r²SCAN+rVV10 gives the NbSb2(20-1)/zinc-blende BN(110) interface (remark: this method failed a lab check: work of separation) a work of separation of 0.45 J m-2.

r²SCAN+rVV10 with HSE06 band edges predicts that the ferroelectric orthorhombic HfO2(110)/NbFeSb(110) interface has a valence band discontinuity ΔEv (positive if higher in the film) of -3.48 eV and a conduction band discontinuity ΔEc (positive if higher in the film) of 1.31 eV.

r²SCAN+rVV10 predicts that the NiO(100)/CaZrO3(010) interface has a work of separation of 1.86 J m-2, a shortest nearest-neighbour distance across the interface of 2.05 Å and an interface dipole potential step ΔV of -0.05 eV.

r²SCAN+rVV10 predicts that Pm-3m MgAg(110) on R-3m YOF(0001) has a shortest nearest-neighbour distance across the interface of 2.05 Å and an interface dipole potential step ΔV of 1.06 eV.

r²SCAN+rVV10 predicts that the NdMg2(111)/hexagonal C(0001) interface has a work of separation of 0.92 J m-2, a shortest nearest-neighbour distance across the interface of 2.58 Å and a CPD of -1.01 eV.

r²SCAN+rVV10 predicts that Sn(100)/GaS monolayer has an unrelaxed work of separation W_sep of 0.294 J m-2, an equilibrium interlayer distance deq of 3.483 Å, a work function Φ of the contact of 4.199 eV and a sheet-induced vacuum level shift of 0.018 eV.

r²SCAN+rVV10 predicts that the cubic C(111)/hexagonal ZnS(0001)A [4H polytype] interface has a shortest nearest-neighbour distance across the interface of 1.90 Å.

r²SCAN+rVV10 with HSE06 band edges predicts that the Ru(0001)–BaF2(111) interface has a ΦBn of 3.73 eV.

r²SCAN predicts that B impurity on the Si site at the Al(001)/Si(001) interface (0.42×10¹⁴ per cm²) (remark: the contact is strongly strained; an idealized interface; this method failed its lab check) has an energy of segregation from the silicon interior to the interface of -0.36 eV.

HSE predicts that In in place of Si at the interface of C54-TiSi2(010) on Si(001) (1.35×10¹⁴ per cm²) (remark: the contact is strongly strained; an idealized interface; the same calculation in r2SCAN failed its lab check) has a site energy w.r.t. the main interface site (substitutional, bulk-like Si) of 1.80 eV, a solute energy relative to the main interface site (Si site, third atomic layer on the Si side) of 0.63 eV, an energy of the substitutional solute in the first atomic layer on the Si side, relative to the primary interface site of 0.00 eV and a ΔE(X_Si, bulk C54-TiSi2), referenced to the main interface site of 1.55 eV.

r²SCAN+rVV10 predicts that the rhombohedral Al2O3(01-12)/YN(100) interface has a work of separation of 2.97 J m-2, a shortest nearest-neighbour distance across the interface of 2.06 Å and an interface dipole potential step ΔV of 1.49 eV.

r²SCAN with HSE06 band edges predicts that Sb3Si on an amorphous Al2O3 substrate (remark: a learned potential made the glass; doubtful) has a ΦBp of 3.811 eV.